4H-SiC, point defect Pt_C, 1×10²⁰ cm⁻³ defects of charge +2 on quasi-cubic C sites of the 4H lattice, ignoring scattering by free carriers; PBEsol (partly with r2SCAN force constants) + T-matrix and Boltzmann transport (remark: the same calculation in r2SCAN missed its lab check on dopants that give free carriers; the defect's scattering is probably a little low; from a small supercell, whose images affect the defect strongly); mean defect scattering rate of 2 THz phonons 160 ns⁻¹; mean defect scattering rate of 3 THz phonons 770 ns⁻¹; mean defect scattering rate of 4 THz phonons 63 ns⁻¹; mean defect scattering rate of 6 THz phonons 49 ns⁻¹; mean defect scattering rate of 8 THz phonons 130 ns⁻¹; mean defect scattering rate of 12 THz phonons 160 ns⁻¹